DFT results

ZrGeO4 (I-4m2); DFT (LDA); formation energy from the elements: -2.79 eV/atom
CsCl-type RbBr; DFT-PBEsol; formation energy from the elements: -2.00 eV/atom [expt.: RbBr (Fm-3m): formation enthalpy -389.5 kJ/mol (298 K)]
Si8C7Ge (P3m1); DFT-PBE (remark: doubtful: it includes the strain energy of another functional's geometry); formation energy from the elements: -0.11 eV/atom
ZrPt2SeTe5 (P3m1); DFT (LDA) (remark: doubtful: it includes the strain energy of another functional's geometry); formation energy from the elements: -0.59 eV/atom